DFT results

When the reaction NH3(g) + CH3* → NH2* + CH4(g) (exchange with a surface group; the molecule's H atom bonds to the surface group's C atom, and the rest of the molecule stays on the surface) at a surface Ga atom on otherwise clean GaN(10-10), strained by +1.5% in its plane (a neighbouring N bears H, 1.35 nm² cell) is calculated with rev-vdW-DF2//r²SCAN+rVV10 (remark: not checked against measurements), the activation barrier relative to the adsorbed state is 1.56 eV, the E$_{TS}$ relative to separated reactants is 0.08 eV and the reverse barrier from the adsorbed products is 0.24 eV.
When the reaction Ga(C2H5)3(g) → Ga(C2H5)2* + C2H5* (dissociative adsorption; Ga(C2H5)2 goes to the As atom and C2H5 to the Ga atom) at two bonded surface atoms (bare Ga and bare As) on bare GaAs(111)A(2×2) slab (1.66 nm² supercell) is calculated with HSE06-D3(BJ)//r²SCAN+rVV10 (remark: r2SCAN+rVV10 missed its lab check on barriers), the activation barrier relative to the adsorbed state is 0.10 eV, the E$_{TS}$ relative to separated reactants is -0.99 eV, the reverse activation barrier E$_a$(rev) is 0.82 eV and the overall activation energy, largest rise from any state to a later one is 0.10 eV.
When the etch step (*Ge)2(*GeBr)GeBr + Cl(g) → (*Ge)2GeBrCl + *GeBr• (Cl• breaking the Ge-Ge dimer bond) on (2×1) Ge(100) with Br on every dimer atom, one each (1.28 nm² supercell) is calculated with rev-vdW-DF2//r²SCAN+rVV10 (remark: r2SCAN+rVV10 missed its lab check on barriers; a barrierless path may exist; its electronic state is in doubt; semilocal DFT tends to lower or remove radicals' barriers), the forward activation energy, relative to the initial state (IS) is 0.15 eV and the overall energy barrier (largest energy rise from any state to any later state) is 0.17 eV.
We ran rev-vdW-DF2//r²SCAN+rVV10 on the reaction O-GaMe2* + O → O-GaOMe* + Me (ligand's substitution by a radical; following O-H* + GaMe3 → O-GaMe2* + CH4; the grafted Ga is bonded to one O and one OH of the surface) on hydroxylated β-Ga$_2$O$_3$ substrate, (010) face, OH site density 5.8 nm^-2 (terminal) and 5.8 nm^-2 (bridging) (1.37 nm² supercell) (remark: not checked against measurements; a lower path may exist) and found that its activation barrier relative to the adsorbed state is 0.35 eV and its E$_{TS}$ relative to separated reactants is -0.33 eV.
We ran r²SCAN+rVV10 on the etch step (*Ge)SiCl3 + Cl(g) → *Ge• + SiCl4(g) (Cl• breaking the last Si-Ge back bond, from the Si side; once the site has reacted with 2 Cl2) on Si0.5Ge0.5(100)-(2×1), with one Cl on each dimer atom (at a site where one Si atom starts bonded to Cl at 2.07, Cl at 2.07, Cl at 2.09, Cl at 2.68, Ge at 2.55 Å, 1.22 nm² cell) (remark: this method missed its lab check on barriers; includes the strain of a crowded layer; one random arrangement of the alloy; semilocal DFT tends to lower or remove radicals' barriers) and found that its activation barrier relative to the adsorbed state is 0.39 eV.
When the reaction Ge-Se + HBr → Ge-Br + H-Se of one molecule with one Ge-Se bond in GeSe$_2$ (amorphous) (one bond selected for low E$_{TS}$, r = 2.39 Å, CN(attacked Ge) = 4 Se, CN(leaving Se) = 2 Ge, θ(Ge–Se–Ge) = 103°) is calculated with r²SCAN+rVV10 (remark: barely checked against measurements; a learned potential made the glass; probably about 0.2 eV too low, to judge by coupled cluster on molecules; the highest of 3 saddles; a higher saddle may lie on the way), the E$_a$ (from the molecule's lowest state next to the bond) is 0.52 eV.
We ran r²SCAN+rVV10 on the etch step (*Ge)2(*GeCl)SiCl + Cl(g) → (*Ge)(*GeCl)SiCl2 + *Ge• (Cl• breaking the Si-Ge back bond, from the Si side; Ge in place of three of the site's Si neighbours) on (2×1) Si(100) with Cl on every dimer atom, one each (1.18 nm² supercell) (remark: this method missed its lab check on barriers; a structure isn't fully relaxed; its electronic state is in doubt; semilocal DFT tends to lower or remove radicals' barriers; the saddle covers only part of the step; the saddle may be that of another motion) and found that its forward activation barrier from an intermediate state is 0.36 eV.
When the etch step CF3I(g) → CF2 (near the surface, with no covalent bond to it) + F (on 1 Si) + I (on 1 C and 1 Si) (CF3I breaking its C-I bond) on bare 4H-SiC(11-20) (1.07 nm² cell) is calculated with RPBE//r²SCAN+rVV10 (remark: not checked against measurements), the activation barrier relative to the adsorbed state is 0.54 eV, the transition state energy with respect to the separated reactants is 0.27 eV and the barrier height for the reverse reaction is 0.95 eV.
We ran HSE06-D3(BJ)//r²SCAN+rVV10 on the etch step *Ti + *OH + HCl(g) → *Ti-Cl + H2O(g) (HCl turning OH into H2O) on hydroxylated anatase TiO$_2$(001) with 4.7 terminal OH/nm² (1.28 nm² supercell) (remark: not checked against measurements) and found that its activation barrier relative to the adsorbed state is 0.53 eV, its transition state energy with respect to the separated reactants is -0.01 eV and its reverse barrier from the adsorbed products is 0.38 eV.
When the ligand transfer F* + TaCl5 → Cl* + TaFCl4, which hands Cl to a top Al atom (originally bonded to 3 O and 3 F) on fluorine-passivated α-Al$_2$O$_3$(0001) with 15.3 fluorine atoms per nm² (1.37 nm² supercell) is calculated with r²SCAN+rVV10 (remark: this method missed its lab check on barriers; a lower path may exist; a surface atom is also pulled from its site), the activation barrier relative to the adsorbed state is 2.27 eV, the transition state energy with respect to the separated reactants is 1.92 eV and the E$_a$,reverse relative to an intermediate is 0.29 eV.
When the reaction OH* + HCOOH → O2CH* + H2O (surface group's replacement) on hydroxylated wurtzite ZnO(0001) surface with a bridging OH density of 5.6 nm⁻² (1.08 nm² supercell) is calculated with r²SCAN+rVV10 (remark: not checked against measurements; no saddle was found; the polar slab has an unscreened field; the product isn't quite the equation's), the activation energy relative to the initial point of the path is 0.00 eV and the max(E$_j$ − E$_i$) over all states i and later states j of the reaction path, including the desorbed state is 1.17 eV.
When the ligand transfer F* + Ga(CH3)3 → CH3* + GaF(CH3)2, which hands CH3 to a top Al atom (originally bonded to 4 F and 2 O) on a-AlOF (1.39 nm² supercell) is calculated with rev-vdW-DF2//r²SCAN+rVV10 (remark: r2SCAN+rVV10 missed its lab check on barriers; a higher saddle may lie on the way; a lower path may exist; one site of one small amorphous model; the barrier may be largely the molecule's release from another site; the starting site has a lower form), the activation barrier relative to the adsorbed state is 0.76 eV, the transition state energy with respect to the separated reactants is 0.11 eV and the reverse barrier from the adsorbed products is 0.17 eV.
When the reaction Ti(NMe2)4 → Ti(NMe2)3* + NMe2* (dissociative adsorption) on clean InAs(110) (1.57 nm² supercell) is calculated with ωB97M-V//r²SCAN+rVV10 (remark: r2SCAN+rVV10 missed its lab check on barriers; a higher saddle may lie on the way; the saddle covers only a later part of the step), the activation barrier relative to the adsorbed state is 0.55 eV, the E$_{TS}$ relative to separated reactants is -0.92 eV and the overall activation energy, largest rise from any state to a later one is 0.55 eV.
When the reaction OH* + N2H4 → NHNH2* + H2O (surface group's replacement) on hydroxylated rutile SnO2(110), with 4.7 terminal OH and 4.7 bridging OH per nm² (1.29 nm² cell) is calculated with RPBE//r²SCAN+rVV10 (remark: not checked against measurements; a spin crossing wasn't calculated; charge probably enters the slab's conduction band, so it's sensitive to the k-mesh and method; sensitive to the slab's thickness), the activation barrier relative to the adsorbed state is 0.77 eV, the E$_{TS}$ relative to separated reactants is 0.60 eV and the reverse barrier from the adsorbed products is 0.26 eV.
We ran r²SCAN on r²SCAN+rVV10 geometries on the reaction Si-O + CH3OH → Si-OCH3 + H-O of one molecule with one Si-O bond in Si$_2$N$_2$O (amorphous) (averaged over 3 representative bonds) (remark: barely checked against measurements; a learned potential made the glass; probably about 0.2 eV too low, to judge by coupled cluster on molecules; at some sites the attacked bond doesn't fully break; at some sites a higher saddle may lie on the way; at some sites it includes the molecule's move from another atom, where it may react more easily) and found that its E$_a$ (from the molecule's lowest state next to the bond) is 2.27 eV.
We ran RPBE//r²SCAN+rVV10 on the etch step (*CH2)SiF2(CH3) + HF(g) + H2O(g) → *CH3 + H2O(g) + SiF3(CH3)(g) (HF breaking the last Si-C back bond, with H2O as the proton's relay) on hydroxylated α-cristobalite SiO$_2$(101) surface with a single-silanol density of 4.9 OH/nm² (1.63 nm² supercell) (remark: r2SCAN+rVV10 missed its lab check on barriers) and found that its activation barrier relative to the adsorbed state is 2.23 eV, its transition state energy with respect to the separated reactants is 1.53 eV and its reverse barrier from the adsorbed products is 3.14 eV.